First-principles data

1. Al1 F9 In2 (P321, trigonal): DFT-r2SCAN refractive indices for light polarised (across c) 1.404, refractive indices for light polarised (along c) 1.408
2. PrSi (praseodymium monosilicide) (Pnma, orthorhombic): DFT-r2SCAN superconducting temperature at other mu star without 4f moments (0.10) 0.69 K, superconducting temperature at other mu star without 4f moments (0.16) 0.00 K
3. Al1 Mn1 S7 Y3 (P6_3, hexagonal), temperature: 600 K: DFT-r2SCAN cubic forces at classical thermal displacements percent of harmonic 25, four phonon percent of heat carrying phonons scattering 11, tunnelling percent of conductivity 32
4. CsPrS2 (R-3m), at 300 K: r²SCAN+rVV10 frequency below which heat is carried in 100 nm grains (50%) 58 cm-1, frequency below which heat is carried in 100 nm grains (90%) 121 cm-1
5. NaSmSe2 (R-3m), electrons: DFT-HSE06 Seebeck coefficient at 300 K (doping 1e+18 per cm³) -515 μV/K, Seebeck coefficient at 300 K (doping 1e+19 per cm³) -319 μV/K, Seebeck coefficient at 300 K (doping 1e+20 per cm³) -140 μV/K, Seebeck coefficient at 300 K (doping 1e+21 per cm³) -37 μV/K
6. calcium magnesium orthosilicate olivine: DFT-r2SCAN energy above hull 0.0 meV/atom, cohesive energy 6.05 eV/atom, density 3.06 g/cm³; vs experimental value: density 3.04 g/cm³ (olivine, from X-ray cell)
7. F3 O1 Sb1 (P-1, triclinic), electrons in the conduction band: HSE06 with spin–orbit coupling Seebeck coefficient at 900 K (doping 1e+18 per cm³) -591 μV/K, Seebeck coefficient at 900 K (doping 1e+19 per cm³) -394 μV/K, Seebeck coefficient at 900 K (doping 1e+20 per cm³) -205 μV/K, Seebeck coefficient at 900 K (doping 1e+21 per cm³) -62 μV/K
8. CdZr4(PO4)6 (R-3), electrons: HSE06 with spin–orbit coupling (remark: The electrons are so heavy that they may hop rather than move in bands, which the calculation assumes) Seebeck coefficient at 900 K (doping 1e+18 per cm³) -764 μV/K, Seebeck coefficient at 900 K (doping 1e+19 per cm³) -565 μV/K, Seebeck coefficient at 900 K (doping 1e+20 per cm³) -367 μV/K, Seebeck coefficient at 900 K (doping 1e+21 per cm³) -172 μV/K
9. α-gadolinium pyrosilicate, temperature: 600 K: DFT-r2SCAN lattice thermal conductivity 1.2 W/(m K), isotopically pure lattice thermal conductivity 1.2 W/(m K), lattice thermal conductivity in 100 nm grains 1.2 W/(m K), lattice thermal diffusivity 0.41 mm²/s, isochoric heat capacity 2.98 MJ/(m³ K), heat capacity weighted anharmonic linewidth percent of frequency 4.6
10. 3R-ZrCl2 (R3m), at 300 K: r²SCAN+rVV10 lattice thermal conductivity 25 W/(m K), isotopically pure lattice thermal conductivity 28 W/(m K), lattice thermal conductivity in 100 nm grains 14 W/(m K), lattice thermal diffusivity 14 mm²/s, isochoric heat capacity 1.76 MJ/(m³ K), heat capacity weighted anharmonic linewidth percent of frequency 0.37
11. Hf1 S1 Se1 (P3m1, trigonal), temperature: 600 K: r²SCAN+rVV10 lattice thermal conductivity 4.8 W/(m K), isotopically pure lattice thermal conductivity 4.8 W/(m K), lattice thermal conductivity in 100 nm grains 3.1 W/(m K), lattice thermal diffusivity 2.8 mm²/s, isochoric heat capacity 1.71 MJ/(m³ K), heat capacity weighted anharmonic linewidth percent of frequency 6.6
12. Cu4 Hf1 S4 (I-42m, tetragonal): DFT-r2SCAN powder d 43.5 pm/V, largest d with pump and harmonic polarised alike 59.5 pm/V, Miller ratio 0.147 pm/V
13. La4N2S3 (C2/c), at 600 K: DFT-r2SCAN frequency below which heat is carried in 100 nm grains (50%) 45 cm-1, frequency below which heat is carried in 100 nm grains (90%) 392 cm-1
14. Cu1 Ni1 O7 P2 (C2, monoclinic): r²SCAN+U formation energy -2.0 eV per atom
15. Ni2Mo3O8 (P63mc): r²SCAN+U mean linear thermal expansion (1000 K) 6.8 ppm/K, mean linear thermal expansion (1300 K) 6.9 ppm/K
16. Bi2 Ge1 O5 (Cm, monoclinic): DFT-r2SCAN (remark: signs depend on the cell's orientation) piezoelectric stress coefficient (e11) -1.41 C/m², piezoelectric stress coefficient (e12) -1.42 C/m², piezoelectric stress coefficient (e13) 0.71 C/m², piezoelectric stress coefficient (e15) -0.10 C/m², piezoelectric stress coefficient (e24) -1.60 C/m², piezoelectric stress coefficient (e26) 0.67 C/m²